HgCd2S2Se (space group P3m1) was studied in DFT-LDA, where its formation energy equals -0.5 eV/atom.
Nb4CN3 (space group Pmn21) was studied in GGA-PBE, where its electronic DOS in a window of about ±0.4 eV centered on the Fermi energy equals 0.317 states/eV per atom and its energy per atom referenced to the Pmm2 atomic arrangement equals 0.433 meV atom⁻¹.
Within PET-OMat-S (machine-learned potential), RhCo2Ni (space group P3m1) is found to have a volume per atom of 12 Å³ per atom.
ordered Ge0.125Si0.875 (space group P-43m) (-2% uniaxial strain along [111]) was studied in GGA-PBE (remark: without LO-TO splitting), where its highest-frequency Γ mode without LO–TO splitting equals 503 cm^-1.
Within GGA-PBEsol, ZrCe2O6 (space group P-3m1) is found to have a formation energy of -3.5 eV/atom.
Ta2CN (space group P3m1) (-3% biaxial strain in the (0001) plane) was studied in r2SCAN meta-GGA, where its volume per atom equals 13 Å³ per atom.
PtVSi (space group P-62m) was studied in PET-OMat-S (machine-learned potential) (remark: not the ground state), where its arithmetic mean of the Voigt and Reuss shear moduli equals 82.60 GPa, its E_VRH equals 214.1 GPa, its C11 equals 292.4 GPa, its C12 equals 125.2 GPa, its C13 equals 131.5 GPa and its C33 equals 225.1 GPa.
NbMoSe3S (space group P3m1) was studied in rev-vdW-DF2, where its B0 equals 50 GPa.
ordered Si0.75Ge0.25O2 (space group Pmmm) (+1.5% uniaxial strain along [100], other dimensions held) was studied in r2SCAN meta-GGA, where its mh* (harmonic average over directions) equals 1.260 m0, its strain energy equals 3.623 meV atom⁻¹ and its uniaxial normal stress (compression negative) equals 10.11 GPa.
cubic SrMoO3 (space group Pm-3m) was studied in PET-OMat-S (machine-learned potential), where its lowest optical-branch frequency at the BZ center (negative for an imaginary mode) equals 77.54 cm^-1.
Within vdW-DF2, AlGaO3 (space group Cm) is found to have a formation energy of -2.7 eV/atom.
Within WC, CsCl-type LaHg (space group Pm-3m) (-1.5% biaxial strain in the (001) plane) is found to have an electronic DOS in a window of about ±0.2 eV centered on the Fermi energy of 1.426 states/eV per atom and a mean Fermi speed of 3.225 10⁵ m/s.